DFT results

reaction Mo(CH2CHCH2)Cp(CO)2* → Mo(CH2CHCH2)(CO)2* + (Cp)* on Mo(321) precovered with 1.8 CH2CHCH2 per nm², A = 1.67 nm²
functional: rev-vdW-DF2
remark: this method missed its lab check on clean surfaces' barriers; the layer rearranges into a higher form than its reference, and a lower one may exist; the search may have missed a lower arrangement of the layer
transition-state energy referenced to the vapor-phase reactant: -4.57 eV
ETS(covered) − ETS(clean), both relative to the gas phase: 0.58 eV

the reaction Ir(CH2CHCH2)(CO)3* → Ir(CH2CHCH2)(CO)2* + CO* on Ir(111) precovered with 5.6 NH per nm², 1.61 nm² cell
functional: RPBE//rev-vdW-DF2
remark: the layer has a lower arrangement that the search missed; the layer rearranges into a higher form than its reference, and a lower one may exist; the search may have missed a lower arrangement of the layer
transition-state energy referenced to the vapor-phase reactant: -0.40 eV

reaction Ru(dmpd)2* → Ru(CH3C(CH)CHC(CH2)CH3)(dmpd)* + H* on Ru(0001) precovered with 0.6 dmpd per nm², 1.59 nm² cell, dmpd: 2,4-dimethylpentadienyl
functional: RPBE//rev-vdW-DF2
remark: any barrier to entering the layer is left out
transition-state energy referenced to the vapor-phase reactant: 1.73 eV

reaction Pt(CH3)2(CO)2* → Pt(CH3)(CO)2* + CH3* on Si-terminated PtSi(011) (axes b < a < c) precovered with 3.8 CH3 per nm², A = 1.58 nm²
functional: RPBE//rev-vdW-DF2
transition-state energy referenced to the vapor-phase reactant: 0.66 eV
ETS(covered) − ETS(clean), both relative to the gas phase: 0.41 eV

*BH2F → *BH2 + *F over Pt(111)
functional: RPBE//rev-vdW-DF2
remark: only an estimate, as no saddle converged; a reactant or product has no intact minimum
transition-state energy referenced to the vapor-phase reactant: 0.22 eV

the reaction NiCp(NO)* → Ni(NO)* + (Cp)* on Ni-terminated δ-Ni2Si(100) (axes b < a < c) precovered with 22.9 Ni per nm², 1.05 nm² cell
functional: r2SCAN+rVV10//rev-vdW-DF2
remark: the same calculation in rev-vdW-DF2 missed its lab check on clean surfaces' barriers; the saddle has no imaginary mode on a rigid slab; may include the slab's own magnetism
transition-state energy referenced to the vapor-phase reactant: -3.74 eV

reaction Ti(CH3)Cl3* → Ti(CH2)Cl3* + H* on Al-terminated γ-TiAl(110) precovered with 6.6 C2H5 per nm², A = 1.37 nm²
functional: rev-vdW-DF2
remark: this method missed its lab check on clean surfaces' barriers; the surface itself rearranges; the layer rearranges into a higher form than its reference, and a lower one may exist; may include a further rebuilding of the surface
transition-state energy referenced to the vapor-phase reactant: 2.28 eV

Rh(acac)3(ads) → Rh(CH3C(O)CHC(CH2)O)(acac)2(ads) + H(ads) on O-precovered Rh(211) (5.6 O/nm²), 1.78 nm² cell, acac: acetylacetonate
functional: optB88-vdW//rev-vdW-DF2
remark: the same calculation in rev-vdW-DF2 missed its lab check on clean surfaces' barriers; any barrier to entering the layer is left out
transition-state energy referenced to the vapor-phase reactant: -1.19 eV

reaction ScCp3* → Sc(cyclo[CCHCHCHCH])Cp2* + H* on Al/Sc-terminated Al3Sc(111) precovered with 3.4 C2H5 per nm², A = 2.03 nm²
functional: r2SCAN+rVV10//rev-vdW-DF2
remark: the same calculation in rev-vdW-DF2 missed its lab check on clean surfaces' barriers; the surface itself rearranges; the layer rearranges into a higher form than its reference, and a lower one may exist; any barrier to entering the layer is left out
transition-state energy referenced to the vapor-phase reactant: 0.14 eV

reaction HF* → F* + H* on Ru/Si-terminated CsCl-type RuSi(110) precovered with 10.3 F per nm², A = 0.97 nm²
functional: RPBE//rev-vdW-DF2
remark: the layer has a lower arrangement that the search missed; the barrier may be too high, as the path starts above the reactants' lowest state; the surface itself rearranges; counts from the reactant's rearranged layer; the top may be too high, as its layer is in a higher form than the reactant's; the search may have missed a lower arrangement of the layer; may include a further rebuilding of the surface; the layer is metastable; a lower path, on which other bonds change too, may exist
transition-state energy referenced to the vapor-phase reactant: 1.80 eV

reaction Ni(tmeda)Cl2* → Ni(CH3N(CH3)CH2CHN(CH3)CH3)Cl2* + H* on Al/Ni-terminated NiAl(110) precovered with 21.9 Ni per nm², 1.64 nm² cell, tmeda: tetramethylethylenediamine
functional: optB88-vdW//rev-vdW-DF2
remark: the same calculation in rev-vdW-DF2 missed its lab check on clean surfaces' barriers; the barrier may be too low, as DFT didn't follow the whole path
transition-state energy referenced to the vapor-phase reactant: -1.43 eV
ETS(covered) − ETS(clean), both relative to the gas phase: -1.94 eV

the reaction H2* → 2 H* on Si-terminated MnP-type RhSi(011) (axes b < a < c) precovered with 15.2 H per nm², 1.58 nm² cell
functional: r2SCAN+rVV10//rev-vdW-DF2
remark: the same calculation in rev-vdW-DF2 missed its lab check on clean surfaces' barriers; any barrier to entering the layer is left out
transition-state energy referenced to the vapor-phase reactant: 0.17 eV

reaction Mo(C6H6)2* → Mo(cyclo[CCHCHCHCHCH])(C6H6)* + H* on Si-terminated tetragonal MoSi2(112) precovered with 4.8 H per nm², A = 1.65 nm²
functional: RPBE//rev-vdW-DF2
remark: the surface itself rearranges; any barrier to entering the layer is left out
transition-state energy referenced to the vapor-phase reactant: 1.82 eV

reaction SiH3CH3* → CH3* + SiH3* on Si-terminated tetragonal WSi2(112) precovered with 16.9 F per nm², A = 1.24 nm²
functional: r2SCAN+rVV10//rev-vdW-DF2
remark: the same calculation in rev-vdW-DF2 missed its lab check on clean surfaces' barriers; the layer has a lower arrangement that the search missed; the barrier may be too high, as the path starts above the reactants' lowest state; the surface itself rearranges; counts from the reactant's rearranged layer; the top may be too high, as its layer is in a higher form than the reactant's; may include a further rebuilding of the surface; only an estimate, as no saddle converged
transition-state energy referenced to the vapor-phase reactant: 5.70 eV

surface step SiI3OCH(CH2N(CH3)2)(CH3)* → dmap* + SiI3* on the Ni/Si-terminated NiSi(010) surface (axes b < a < c), dmap: 1-dimethylamino-2-propoxide
functional: RPBE//rev-vdW-DF2
remark: the path may rise further; it probably has a faster way to split; may include a sideways shift of the top layer, which this method favours; only an estimate, as no saddle converged
transition-state energy referenced to the vapor-phase reactant: 0.71 eV

reaction AlH(CH3)2* → AlH(CH3)* + CH3* on Al/Co-terminated CoAl(110) precovered with 6.6 CH3 per nm², A = 0.91 nm²
functional: optB88-vdW//rev-vdW-DF2
remark: the same calculation in rev-vdW-DF2 missed its lab check on clean surfaces' barriers; the saddle has no imaginary mode on a rigid slab; the layer rearranges into a higher form than its reference, and a lower one may exist
transition-state energy referenced to the vapor-phase reactant: -0.49 eV

SiHCl3* → SiCl3* + H* on C-precovered, Si-terminated Mo3Si(110) (8.9 C/nm²), A = 1.35 nm²
functional: rev-vdW-DF2
remark: this method missed its lab check on clean surfaces' barriers; the surface itself rearranges; may include a further rebuilding of the surface; any barrier to entering the layer is left out
transition-state energy referenced to the vapor-phase reactant: 0.13 eV

reaction Co(tmeda)Cl2* → Co(CH3N(CH2)CH2CH2N(CH3)CH3)Cl2* + H* on Si-terminated CoSi2(111) precovered with 8.1 Cl per nm², 1.49 nm² cell, tmeda: tetramethylethylenediamine
functional: rev-vdW-DF2
remark: this method missed its lab check on clean surfaces' barriers; the barrier may be far too high, as the path may not begin at the reactant's lowest pose; the surface itself rearranges
transition-state energy referenced to the vapor-phase reactant: 1.44 eV

the reaction Si3H8* → SiH3SiHSiH3* + H* on Si-terminated NbSi2(10-12) precovered with 9.1 Cl per nm², 1.53 nm² cell
functional: optB88-vdW//rev-vdW-DF2
remark: the same calculation in rev-vdW-DF2 missed its lab check on clean surfaces' barriers; the layer has a lower arrangement that the search missed; the barrier may be too high, as the path starts above the reactants' lowest state; the surface itself rearranges; the layer rearranges into a higher form than its reference, and a lower one may exist; the search may have missed a lower arrangement of the layer; may include a further rebuilding of the surface
transition-state energy referenced to the vapor-phase reactant: 1.73 eV

Ru(CO)4* → Ru(CO)3* + CO* step on Al-terminated RuAl(100) already holding 1.9 CH3CH(CH2)CH3* per nm², A = 1.07 nm²
functional: RPBE//rev-vdW-DF2
transition-state energy referenced to the vapor-phase reactant: -1.08 eV
ETS(covered) − ETS(clean), both relative to the gas phase: 0.85 eV

reaction AlH3(N(CH3)3)* → AlH2(N(CH3)3)* + H* on Al-terminated Al3Ti(110) precovered with 15.0 F per nm², A = 1.4 nm²
functional: r2SCAN+rVV10//rev-vdW-DF2
remark: the same calculation in rev-vdW-DF2 missed its lab check on clean surfaces' barriers; the layer has a lower arrangement that the search missed; the barrier may be far too high, as the path may not begin at the reactant's lowest pose; the surface itself rearranges; counts from the reactant's rearranged layer; the top may be too high, as its layer is in a higher form than the reactant's; may include a further rebuilding of the surface; any barrier to entering the layer is left out
transition-state energy referenced to the vapor-phase reactant: 0.24 eV

SiCl4* → SiCl3* + Cl* on the Si-terminated TaSi2(10-12) surface with 6.5 CH3/nm² preadsorbed, A = 1.53 nm²
functional: RPBE//rev-vdW-DF2
remark: the surface itself rearranges; the barrier may be too low, as DFT didn't follow the whole path
transition-state energy referenced to the vapor-phase reactant: 1.51 eV

ligand elimination from Ti(CH3CH(CH3)O)4* to Ti(CH3CH(CH3)O)3* + CH3CH(CH3)O* on the Cl-covered (7.7 per nm²) Si-terminated (111) face of C54-TiSi2, A = 1.82 nm²
functional: optB88-vdW//rev-vdW-DF2
remark: the same calculation in rev-vdW-DF2 missed its lab check on clean surfaces' barriers; the surface itself rearranges; the layer rearranges into a higher form than its reference, and a lower one may exist; may include a further rebuilding of the surface; any barrier to entering the layer is left out
transition-state energy referenced to the vapor-phase reactant: -0.26 eV